We ran r²SCAN+rVV10 on the band of the bend of SiH bonded to three Si (4 modes per cell) at the reacting site before the step Si-H* + HfCp(NMe2)3 → Si-Hf(C5H5)(NMe2)2* + HNMe2 on H-saturated Si(100)-2×1 (two H per dimer, one on each Si) (1.2 nm² supercell) (remark: not checked against measurements) and found that its infrared intensity (per cell, field normal to the surface) is 0.5 km/mol. We ran RPBE//rev-vdW-DF2 on SiH2I adsorbed on Si-terminated CoSi2(111) precovered with 3.4 (EtCp) per nm² (1.49 nm² cell) (remark: the same calculation in rev-vdW-DF2 missed its lab check on clean surfaces; the layer rearranges into a higher form than its reference, and a lower one may exist; the layer has a lower arrangement that the search missed; the clean surface's cell may differ in width) and found that its change in adsorption energy from the clean surface (positive if weaker) is 0.44 eV.